Task: estimate the r2SCAN+rVV10 result for GaEt3 adsorbed on chlorinated rutile TiO2(110), with 2.6 terminal Cl and 2.6 bridging Cl per nm² (coverage 0.87 per nm², intact) (remark: at best metastable, as a reacted form is lower in r2SCAN+rVV10).
Answer: shortest bond from adsorbate Ga to surface Cl 2.60 Å, shortest bond from adsorbate C to surface Ti 2.59 Å, shortest bond from adsorbate H to surface Ti 2.19 Å, largest change in Ga-C bond length on adsorption 0.085 Å, largest change in C-C bond length on adsorption -0.017 Å and largest change in C-H bond length on adsorption 0.012 Å